Computed values

* K2ThBr6 (P21/c, no. 14): r2SCAN+rVV10 distance to the next valence band 0.00 eV